- ZnPbP8 (space group P4/nmm, no. 129): hybrid DFT (HSE06) calculated band gap 0.6 eV
- LiFe2F6 (space group P42nm): r2SCAN+U magnetization M 0.0 μB per atom
- BaSm2PdO5 (space group P4/mbm, no. 127): DFT (r2SCAN) shear modulus of elasticity 65 GPa, elastic modulus 169 GPa
- VBO4 (space group I-4), carriers: holes: a model fitted to full electron-phonon transport (PBEsol, on bands fitted to HSE06's, with spin-orbit coupling) maximum p-type power factor (direction-averaged, from a model fitted to full matrix elements) 11 μW/(cm K²)
- KAl2GeAs (space group P2/m), (001) surface: r2SCAN+rVV10 (remark: may be polar) surface energy per unit area 0.9 J/m²
- Sc2GeS5 (space group P-1, no. 2): DFT (r2SCAN) volumetric mass density 3.08 g/cm^3, decomposition energy (negative if stable) 63 meV per atom
- (10-12) Au3Sn2Sb surface (space group P6_3/mmc, no. 194): r2SCAN+rVV10 (remark: perhaps lowered by a distortion) surface energy per unit area 0.7 J/m²
- Cs2MgHfO4 (space group I-4, no. 82): PBE0 magnetization M 0.0 μB per atom
- CsCuO (space group Cmce, no. 64): r2SCAN+U formation enthalpy -1.1 eV per atom
- RbZnBrCl2 (space group Pnma, no. 62): r2SCAN+rVV10 formation enthalpy -1.7 eV per atom
- (102) tetrapalladium sulfide surface (space group P-42_1c, no. 114): DFT (r2SCAN) work function 5.0 eV
- (010) CaYZn4 surface (space group Immm, no. 71): DFT (r2SCAN) surface energy per unit area 1.0 J/m²
- PbSc2Te3Se (space group R3m, no. 160): DFT (r2SCAN) formation enthalpy -1.2 eV per atom
- Sr4Mg2B3C9O15N9 (space group R3, no. 146): hybrid DFT (HSE06) mean atomic volume 11 Å³ per atom
- Be2AuAlO4 (space group P-3m1, no. 164), temperature: 300: hybrid DFT (HSE06) BTE-predicted c-direction phonon thermal conductivity κph at 300 K in HSE06 19.74 W/m·K
- KHg2F5 (space group P2_1/c, no. 14): hybrid DFT (HSE06) calculated direct gap Eg^dir 3.30 eV
- (010) MgAl2SiAs4 surface (space group Pmn2_1, no. 31): DFT (r2SCAN) IP 5.6 eV
- SrLaBi3Nb2O11Te (space group P21), gap: HSE06, wavelength: 248, period: 100, width: 30, height: 150: r2SCAN with the gap of HSE06, with independent particles n (film, λ = 248 nm) 2.68, extinction coefficient κ of the film at a wavelength of 248 nm 1.64
- B1 aluminium nitride: TASK calculated difference between the minimum direct gap and the fundamental gap with the TASK functional 0.98 eV
- KCoMn2O6 (space group P-31m), temperature: 300: Boltzmann equation in r2SCAN+U (remark: without scattering by spins) directionally averaged κL at 300 K (BTE, r2SCAN+U) 24.30 W/m·K, smallest principal value of the r2SCAN+U lattice thermal conductivity tensor at 300 K 2.02 W/m·K, κL,max/κL,min (r2SCAN+U, 300 K) 17.5
- (110) diplatinum silicide surface (space group Fm-3m, no. 225): DFT (r2SCAN) surface energy per unit area 1.4 J/m²
- Hg4ZnAs2Cl4 (space group I-4): r2SCAN+rVV10 formation enthalpy -0.6 eV per atom
- Lu3ZrN4 (space group C2/m): G₀W₀@r2SCAN inelastic lifetime τ of 2 eV electrons in the G0W0 approximation 5.4 fs, mean free path for inelastic scattering of 2 eV electrons at the G0W0 level 2.8 nm, mean free path for inelastic scattering of 5 eV electrons at the G0W0 level 0.8 nm
- Ho5Fe18CoAs12 (space group P-62m, no. 189): DFT (r2SCAN) (remark: 4f moments left out) maximum local magnetic moment 3.20 Bohr magnetons, magnetic polarization J 0.00 T, absolute value of the spin polarization at EF 0.00 %, energy change from FM to the most stable non-FM ordering -37 meV per magnetic atom
- trifluoramine (space group P6_3, no. 173): BSE on r2SCAN linear dichroism in F K-edge XAS 2.86 Mb, BSE depth of the lowest-energy F K-edge XAS peak below the CBM 8.5 eV
- NaInS2 (space group R-3m): hybrid DFT (HSE06) calculated band gap 2.8 eV; vs observed: band gap 2.3 eV
- (210) RuBe3 surface (space group Pmma, no. 51): DFT (r2SCAN) (remark: may be polar) surface energy per unit area 2.8 J/m²
- Pt6AsS11 (space group P2/m, no. 10): DFT (r2SCAN) (remark: without scattering by electrons) Tr(κL)/3 of the isotopically pure material at 300 K (BTE, r2SCAN functional) 30.81 W/m·K
- NaNbO3 (space group R3c), (01-12) surface: DFT (r2SCAN) surface energy per unit area 0.9 J/m²
- LiNbRhTl (space group F-43m): DFT (r2SCAN) formation enthalpy -0.2 eV per atom
- HoIr3B2 (space group P6/mmm, no. 191): DFT (r2SCAN) intraband plasma energy at the r2SCAN level 4.43 eV, line resistivity at 8 nm linewidth and 300 K (square cross-section, r2SCAN) 37.0 μΩ-cm, electrical resistivity due to phonon scattering at 77 K, calculated with Ziman's formula and the r2SCAN functional 11.05 μΩ-cm, Drude relaxation time at 300 K (r2SCAN) 4.8 fs, temperature coefficient of resistivity (TCR) due to electron-phonon scattering at 300 K, calculated with r2SCAN 0.355 % per K, resistivity anisotropy ρ_max/ρ_min 2.70
- Ag3Cd3Ga11Te20 (space group R3, no. 146): r2SCAN+rVV10 largest eigenvalue of κ_lat (r2SCAN, phonon BTE, T = 300 K) 0.62 W/m·K